Simulation summary

We ran r2SCAN+SOC on C2Si5Sn7 (R3m, No. 160) and found that its ΔE_f is 0.6 eV/atom.
We ran MS1 on TaNb2N3 (P4/mmm) and found that its ΔE_f is -0.6 eV/atom.
When HfPtSi (hafnium platinum silicide) (F-43m, No. 216) is calculated with DFT-PBEsol, the ΔE_f is -1.1 eV/atom.
We ran DFT-PBEsol on ZrSnO4 (zirconium tin oxide) (P212121, No. 19) and found that its ΔE_f is -2.6 eV/atom.
We ran MS1 on CsClF6 (R-3) and found that its ΔE_f is -1.1 eV/atom.
We ran DFT-HSE06 on V4AlSnC2 (vanadium aluminum tin carbide) (P-6m2, No. 187) and found that its ΔE_f is -0.5 eV/atom.
We ran PET-MAD-S 1.6 (machine-learned potential) on NaBC (P63/mmc) and found that its ΔE_f is -0.2 eV/atom.
We ran rMS-RPBEl on In3YSb2Se6 (Cm) (remark: doubtful: it includes the strain energy of another functional's geometry) and found that its ΔE_f is -0.5 eV/atom.
We ran DFT (LDA) on BiCu2LaO2Te2 (P4mm, No. 99) and found that its ΔE_f is -1.4 eV/atom.
When Ti2TaV3C4 (titanium tantalum vanadium carbide) (C2, No. 5) is calculated with DFT-HSE06, the ΔE_f is -0.8 eV/atom.
Experimentally, CuInTe2 (I-42d) has a formation enthalpy of -107.1 kJ/mol. When CuInTe2 (R3m) is calculated with r2SCAN-L (remark: doubtful: it includes the strain energy of another functional's geometry), the ΔE_f is -0.3 eV/atom.
We ran DFT-HSE06 on Ta2Ti2CN3 (P3m1) (remark: doubtful: it includes the strain energy of another functional's geometry) and found that its ΔE_f is -1.1 eV/atom.